NaHoTi₂O₆ (Pmn2₁); PBEsol; minimum principal converse piezoelectric coefficient d with the field along the polar axis -2.7 pC/N; k²_max (thickness-shear mode) 44.5 %; max. clamped-film piezoelectric constant e31,f 6.58 C/m²; highest thin-film figure of merit for energy harvesting (e31,f²/ε) 49.2 GPa
CeZr2O6 (Pca21); PBEsol; minimum principal converse piezoelectric coefficient d with the field along the polar axis 0.7 pC/N; k²_max (thickness-shear mode) 0.5 %; max. clamped-film piezoelectric constant e31,f 0.63 C/m²; highest thin-film figure of merit for energy harvesting (e31,f²/ε) 1.3 GPa
KLi₆I₇ (Cmc2₁); r2SCAN+rVV10; minimum principal converse piezoelectric coefficient d with the field along the polar axis -11.5 pC/N; k²_max (thickness-shear mode) 11.4 %; max. clamped-film piezoelectric constant e31,f 0.28 C/m²; highest thin-film figure of merit for energy harvesting (e31,f²/ε) 1.6 GPa
Cs₂TeSe₂ (Cmc2₁); r2SCAN+rVV10; minimum principal converse piezoelectric coefficient d with the field along the polar axis -4.9 pC/N; k²_max (thickness-shear mode) 7.1 %; max. clamped-film piezoelectric constant e31,f 0.23 C/m²; highest thin-film figure of merit for energy harvesting (e31,f²/ε) 0.7 GPa
Rb₃Nb₃O₆(BO₃)₂ (P31m); PBEsol; minimum principal converse piezoelectric coefficient d with the field along the polar axis -7.3 pC/N; k²_max (thickness-shear mode) 28.7 %; max. clamped-film piezoelectric constant e31,f 2.52 C/m²; highest thin-film figure of merit for energy harvesting (e31,f²/ε) 20.7 GPa
RbNaSiO₃ (P2₁); r2SCAN; minimum principal converse piezoelectric coefficient d with the field along the polar axis -5.6 pC/N; maximum shear-mode piezoelectric charge coefficient 17.9 pC/N; k²_max (thickness-shear mode) 7.0 %
BaGeP₂S₆ (P2₁); r2SCAN; minimum principal converse piezoelectric coefficient d with the field along the polar axis -7.6 pC/N; k²_max (thickness-shear mode) 3.9 %; max. clamped-film piezoelectric constant e31,f 0.27 C/m²; highest thin-film figure of merit for energy harvesting (e31,f²/ε) 0.7 GPa
δ-AlO(OH) (Pmn2₁); r2SCAN; minimum principal converse piezoelectric coefficient d with the field along the polar axis -0.9 pC/N; k²_max (thickness-shear mode) 4.4 %; max. clamped-film piezoelectric constant e31,f 0.95 C/m²; highest thin-film figure of merit for energy harvesting (e31,f²/ε) 7.7 GPa
Cs₂Mo₃O₉(SeO₃) (P6₃); r2SCAN; minimum principal converse piezoelectric coefficient d with the field along the polar axis -2.9 pC/N; k²_max (thickness-shear mode) 12.0 %; max. clamped-film piezoelectric constant e31,f 0.42 C/m²; highest thin-film figure of merit for energy harvesting (e31,f²/ε) 2.3 GPa
LiY3SiSe6S (P21); r2SCAN+rVV10; minimum principal converse piezoelectric coefficient d with the field along the polar axis -20.0 pC/N; k²_max (thickness-shear mode) 19.8 %; max. clamped-film piezoelectric constant e31,f 1.39 C/m²; highest thin-film figure of merit for energy harvesting (e31,f²/ε) 10.9 GPa
K₅Ti₃O₆F₅ (P2₁); r2SCAN+rVV10; minimum principal converse piezoelectric coefficient d with the field along the polar axis -48.3 pC/N; maximum shear-mode piezoelectric charge coefficient 72.3 pC/N; k²_max (thickness-shear mode) 14.8 %
CsV₃O₆(SeO₃)(TeO₃) (P6₃); r2SCAN; minimum principal converse piezoelectric coefficient d with the field along the polar axis 3.2 pC/N; k²_max (thickness-shear mode) 1.4 %; max. clamped-film piezoelectric constant e31,f 0.38 C/m²; highest thin-film figure of merit for energy harvesting (e31,f²/ε) 1.7 GPa
TbScTa₂O₈ (C2); PBEsol; minimum principal converse piezoelectric coefficient d with the field along the polar axis -1.5 pC/N; k²_max (thickness-shear mode) 9.0 %; max. clamped-film piezoelectric constant e31,f 1.43 C/m²; highest thin-film figure of merit for energy harvesting (e31,f²/ε) 9.6 GPa
NaSnF₃ (P6₃mc); PBEsol; minimum principal converse piezoelectric coefficient d with the field along the polar axis 3.1 pC/N; k²_max (thickness-shear mode) 32.2 %; max. clamped-film piezoelectric constant e31,f 0.34 C/m²; highest thin-film figure of merit for energy harvesting (e31,f²/ε) 1.8 GPa
Li₂GeI₄ (Fmm2); r2SCAN; minimum principal converse piezoelectric coefficient d with the field along the polar axis 0.8 pC/N; k²_max (thickness-shear mode) 14.7 %; max. clamped-film piezoelectric constant e31,f 0.46 C/m²; highest thin-film figure of merit for energy harvesting (e31,f²/ε) 1.0 GPa
BaNb2O6 (P4); r2SCAN; minimum principal converse piezoelectric coefficient d with the field along the polar axis -9.1 pC/N; k²_max (thickness-shear mode) 11.5 %; max. clamped-film piezoelectric constant e31,f 2.88 C/m²; highest thin-film figure of merit for energy harvesting (e31,f²/ε) 21.4 GPa